Calculated properties

HfZrTaSe6 in R3 by rev-vdW-DF2 -> mean density of states in a window of roughly ±0.2 eV centred on EF 0.400 states/eV per atom